* orthorhombic Ag3LaSr (space group Cmcm, no. 63): r²SCAN per-atom electron population of the occupied La(5d) states 2.2, normalized first moment of the occupied La 5d projected density of states about EF -1.52 eV, per-atom electron population of the occupied La(4f) states 0.1, normalized first moment of the occupied La 4f projected density of states about EF -1.56 eV, per-atom electron population of the occupied Ag(4d) states 9.8, normalized first moment of the occupied Ag 4d projected density of states about EF -5.04 eV
* orthorhombic MnCuNa2F8 (space group Cmmm, no. 65): r2SCAN+U Mn–F nearest-neighbor distance 1.80 Å, Cu–F nearest-neighbor distance 1.81 Å, Na–F nearest-neighbor distance 2.20 Å
* orthorhombic BiAg5Sc6 (space group Immm, no. 71): r²SCAN volume-normalised absorption cross-section of a small spherical particle in water over 400–700 nm 19 μm²/μm³, volume-normalised absorption cross-section of a small spherical particle in water over 700–1350 nm 9.3 μm²/μm³
* hexagonal Ga2FeTa3Hf3 (space group P-62m, no. 189): r²SCAN average Hf Bader charge 1.23 e, average Ta Bader charge 0.26 e, average Fe Bader charge -1.65 e, average Ga Bader charge -1.41 e
* hexagonal FeMn3O8 (space group P63mc, no. 186): HSE06 calculated minimum direct band gap 1.62 eV
* hexagonal Rh6YP4 (space group P-6, no. 174): r²SCAN Rh–P nearest-neighbor distance 2.27 Å, Y–P nearest-neighbor distance 2.92 Å
* BaWF5 (space group C2/c): r2SCAN+U W–F nearest-neighbor distance 2.05 Å, Ba–F nearest-neighbor distance 2.53 Å
* orthorhombic V3GeC (space group Cmcm, no. 63): r²SCAN volume-normalised absorption cross-section of a small spherical particle in water over 400–700 nm 15 μm²/μm³, volume-normalised absorption cross-section of a small spherical particle in water over 700–1350 nm 4.3 μm²/μm³
* SrAgGa4 (space group Cmcm): r²SCAN hyperbolic bandwidth 0.00 eV, absorptive part ε2 of the interband dielectric function averaged from 800 to 2500 nm 74
* orthorhombic GaCuPd4 (space group Cmmm, no. 65): r²SCAN volume-normalised absorption cross-section of a small spherical particle in water over 400–700 nm 21 μm²/μm³, volume-normalised absorption cross-section of a small spherical particle in water over 700–1350 nm 4.7 μm²/μm³
* monoclinic CdLiCsO2 (space group C2/m, no. 12): r²SCAN calculated minimum direct band gap 2.12 eV
* monoclinic ScLa2Tl3S6 (space group C2/m, no. 12): r2SCAN+rVV10 electron band mass 0.96 m0
* tetragonal ordered AgI0.5Br0.25Cl0.25 (space group I-42m, no. 121): r2SCAN with spin–orbit coupling magnitude of the valence-band spin splitting 220 meV, conduction band spin-splitting energy 0.00 meV
* Zr4InGeC2 (space group P-6m2): r²SCAN Zr 4d contribution to N(EF) in states per eV per Zr atom 0.52, In 5s contribution to N(EF) in states per eV per In atom 0.025, In 5p contribution to N(EF) in states per eV per In atom 0.17, Ge 4s contribution to N(EF) in states per eV per Ge atom 0.022, Ge 4p contribution to N(EF) in states per eV per Ge atom 0.32, C 2p contribution to N(EF) in states per eV per C atom 0.051
* hexagonal copper monobromide (space group P63/mmc, no. 194): r²SCAN magnitude of e²qQ/h at the Br site 195 MHz, highest ν_NQR(Br) 97.7 MHz
* orthorhombic ZnZrSi (space group Pnma, no. 62): r²SCAN real part ε1 of the complex permittivity for 633 nm light 3.5, imaginary relative permittivity (2nk) at 633 nm 22
* AgMgZnF6 (space group C2/c): r²SCAN calculated minimum direct band gap 0.96 eV
* tetragonal Rh4Sc (space group I4/m, no. 87): r²SCAN interband part of Im ε(ω) at a photon energy of 0.5 eV 102, interband part of Im ε(ω) at a photon energy of 0.75 eV 93, interband part of Im ε(ω) at a photon energy of 1 eV 63, interband part of Im ε(ω) at a photon energy of 1.25 eV 56, interband part of Im ε(ω) at a photon energy of 1.5 eV 65, interband part of Im ε(ω) at a photon energy of 2 eV 38
* tetragonal Mn2Ca3Si3O12 (space group I41/a, no. 88): r2SCAN+U average Ca Bader charge 1.62 e, average Mn Bader charge 1.91 e, average Si Bader charge 3.30 e, average O Bader charge -1.55 e
* cubic InPtRuZr (space group F-43m, no. 216): r²SCAN per-atom electron population of the occupied Zr(4d) states 2.9, normalized first moment of the occupied Zr 4d projected density of states about EF -3.26 eV, per-atom electron population of the occupied Ru(4d) states 7.5, normalized first moment of the occupied Ru 4d projected density of states about EF -2.30 eV, per-atom electron population of the occupied Pt(5d) states 8.9, normalized first moment of the occupied Pt 5d projected density of states about EF -4.24 eV
* orthorhombic OsCr2TlO8 (space group Cmmm, no. 65): r2SCAN+U per-atom electron population of the occupied Os(5d) states 5.0, normalized first moment of the occupied Os 5d projected density of states about EF -5.63 eV, per-atom electron population of the occupied O(2p) states 4.9, normalized first moment of the occupied O 2p projected density of states about EF -3.94 eV
* monoclinic InPd2Sb (space group P21/c, no. 14): r²SCAN magnitude of e²qQ/h at the Sb site 123 MHz, highest ν_NQR(Sb) 36.0 MHz
* triclinic MnCu2RbCl8 (space group P-1, no. 2): r2SCAN+U+rVV10 Cu–Cl nearest-neighbor distance 2.29 Å, Mn–Cl nearest-neighbor distance 2.31 Å, Rb–Cl nearest-neighbor distance 3.34 Å
* Li3CeBi2S6 (space group C2/m): HSE06 calculated minimum direct band gap 2.83 eV
* C24H38Cu4I6N4O4 (space group P-1): r2SCAN+rVV10 electron density-of-states effective mass 13 m0, conduction band effective density of states Nc at 300 K 1.2e+21 per cm³, CB1–CB2 separation 0.07 eV, effective mass of holes 19 m0, hole DOS effective mass 9.6 m0, effective density of states in the valence band at 300 K 7.4e+20 per cm³
* hexagonal GaPt2Mg4Si (space group P-6m2, no. 187): r²SCAN maximum ρλ over the transport axes 269 ×10⁻¹⁶ Ω m²
* Sm2Pd2In (space group P4/mbm): r²SCAN per-atom electron population of the occupied Sm(5d) states 2.1, normalized first moment of the occupied Sm 5d projected density of states about EF -2.38 eV, per-atom electron population of the occupied Pd(4d) states 9.3, normalized first moment of the occupied Pd 4d projected density of states about EF -3.35 eV, per-atom electron population of the occupied In(5s) states 1.2, normalized first moment of the occupied In 5s projected density of states about EF -5.61 eV
* orthorhombic RhCa7N6 (space group Ibam, no. 72): r²SCAN θCW -279 K
* rhombohedral Pa3LiNa4Se8 (space group R-3m, no. 166): r2SCAN+rVV10 per-atom electron population of the occupied Pa(6d) states 2.4, per-atom electron population of the occupied Pa(5f) states 1.8, normalized first moment of the occupied Pa 5f projected density of states about EF -1.12 eV, per-atom electron population of the occupied Se(4p) states 4.7, normalized first moment of the occupied Se 4p projected density of states about EF -3.48 eV
* CsPd(SO4)2 (space group P-1): r²SCAN average volume per atom 16 Å³ per atom
* LaPdAl2Ge (space group I4mm): r²SCAN real part ε1 of the complex permittivity for 633 nm light 3.0, imaginary relative permittivity (2nk) at 633 nm 25
* orthorhombic CaNa2TeS4 (space group Imma, no. 74): r2SCAN with spin–orbit coupling magnitude of the valence-band spin splitting 0.00 meV, valence-band spin-splitting coefficient α 0.00 eV Å, conduction band spin-splitting energy 0.00 meV, conduction-band spin-splitting coefficient α 0.00 eV Å